Computed values

* O9YZr4(10-1) surface in P1: r²SCAN surface energy σ 0.95 J/m^2
* LiMn2Zn(100) surface in F-43m: r²SCAN surface energy σ 1.31 J/m^2
* WRh in Pmma, (100) surface: r²SCAN surface energy σ 2.64 J/m^2
* Cs2F3Mo3NaO9(20-25) surface in R3: r2SCAN+rVV10 (remark: may be polar) surface energy σ 0.56 J/m^2
* TiV2Co9 in P-3m1, (10-11) surface: r²SCAN surface energy σ 2.68 J/m^2
* FeMn(100) surface in Pmmn: r²SCAN surface energy σ 1.99 J/m^2
* F4RbTi(101) surface in P4/nmm: r²SCAN surface energy σ 0.45 J/m^2
* AsFeTe(001) surface in Pbca, spin-restricted: r²SCAN surface energy σ 0.75 J/m^2
* TiW2Fe in Fm-3m, (331) surface: r²SCAN surface energy σ 2.74 J/m^2
* InLa2Ni2(041) surface in Pbam, spin-restricted: r²SCAN surface energy σ 0.91 J/m^2
* Mg3Sb2 in Ia-3, (111) surface: r²SCAN surface energy σ 0.43 J/m^2
* BiS3Sb(11-20) surface in R3m: r2SCAN+rVV10 surface energy σ 0.48 J/m^2
* Bi8Ni12O37(110) surface in P23: r²SCAN surface energy σ 0.81 J/m^2
* VWB2 in I41md, (110) surface: r²SCAN surface energy σ 3.18 J/m^2
* Hf2MgO5(100) surface in Cmcm: r²SCAN surface energy σ 1.13 J/m^2
* Ge2Ru(20-1) surface in C2/m: r²SCAN surface energy σ 1.10 J/m^2